DFT results

Compound & Space group & Method & Result \\
\hline
strontium niobium oxynitride & Ima2 & DFT-r2SCAN & mean Bader charge on strontium atoms 1.60 e; mean Bader charge on niobium atoms 2.67 e; mean Bader charge on oxygen atoms -1.35 e; mean Bader charge on nitrogen atoms -1.57 e \\
Mg$_{23}$Ba$_{6}$ & Fm$\bar{3}$m & DFT-r2SCAN & mean Bader charge on barium atoms 0.95 e; mean Bader charge on magnesium atoms -0.14 e \\
Al$_{3}$PtLa$_{3}$Ge$_{2}$ & P$\bar{6}$2m & DFT-r2SCAN & mean Bader charge on lanthanum atoms 1.37 e; mean Bader charge on platinum atoms -3.26 e; mean Bader charge on aluminum atoms 0.81 e; mean Bader charge on germanium atoms -1.65 e \\
CrAg$_{2}$O$_{2}$ & P$\bar{3}$m1 & r2SCAN+U & mean Bader charge on silver atoms 0.25 e; mean Bader charge on chromium atoms 1.88 e; mean Bader charge on oxygen atoms -1.19 e \\
GdNaAs$_{2}$O$_{7}$ & C2 & DFT-r2SCAN & mean Bader charge on sodium atoms 0.91 e; mean Bader charge on gadolinium atoms 2.27 e; mean Bader charge on arsenic atoms 2.87 e; mean Bader charge on oxygen atoms -1.27 e \\
Cu$_{2}$NiSr & R$\bar{3}$m & DFT-r2SCAN & mean Bader charge on strontium atoms 1.35 e; mean Bader charge on nickel atoms -0.48 e; mean Bader charge on copper atoms -0.44 e \\
CuMnZrSi$_{2}$ & I$\bar{4}$m2 & DFT-r2SCAN & mean Bader charge on zirconium atoms 1.57 e; mean Bader charge on manganese atoms 0.26 e; mean Bader charge on copper atoms -0.30 e; mean Bader charge on silicon atoms -0.77 e \\
Sn$_{3}$Fr$_{2}$Te$_{5}$ & C2/m & r2SCAN+rVV10 & mean Bader charge on francium atoms 0.77 e; mean Bader charge on tin atoms 0.70 e; mean Bader charge on tellurium atoms -0.73 e \\
AuGeS & Pca2$_{1}$ & DFT-r2SCAN & mean Bader charge on gold atoms -0.16 e; mean Bader charge on germanium atoms 0.79 e; mean Bader charge on sulfur atoms -0.63 e \\
Rh$_{2}$Y$_{2}$Si & C2/c & DFT-r2SCAN & mean Bader charge on yttrium atoms 1.64 e; mean Bader charge on rhodium atoms -1.55 e; mean Bader charge on silicon atoms -0.19 e \\
SnRuY$_{2}$C & P4/mmm & DFT-r2SCAN & mean Bader charge on yttrium atoms 1.68 e; mean Bader charge on ruthenium atoms -0.43 e; mean Bader charge on tin atoms -1.33 e; mean Bader charge on carbon atoms -1.61 e \\
Hf$_{6}$GeAs$_{3}$P$_{2}$ & C2/m & DFT-r2SCAN & mean Bader charge on hafnium atoms 1.73 e; mean Bader charge on germanium atoms -1.69 e; mean Bader charge on arsenic atoms -1.60 e; mean Bader charge on phosphorus atoms -1.95 e \\
Ta3Pd2 & I4/mmm & DFT-r2SCAN & mean Bader charge on tantalum atoms 0.54 e; mean Bader charge on palladium atoms -0.81 e \\
CrMg$_{30}$CuO$_{32}$ & P4/mmm & r2SCAN+U & mean Bader charge on copper atoms 0.68 e; mean Bader charge on magnesium atoms 1.74 e; mean Bader charge on chromium atoms 1.78 e; mean Bader charge on oxygen atoms -1.71 e \\
Ba$_{3}$O$_{5}$C & I4/mcm & DFT-r2SCAN & mean Bader charge on barium atoms 1.55 e; mean Bader charge on carbon atoms 2.03 e; mean Bader charge on oxygen atoms -1.34 e \\
Th$_{2}$CeLi$_{3}$Te$_{6}$ & C2/m & r2SCAN+rVV10 & mean Bader charge on lithium atoms 0.90 e; mean Bader charge on cerium atoms 1.55 e; mean Bader charge on thorium atoms 1.87 e; mean Bader charge on tellurium atoms -1.34 e \\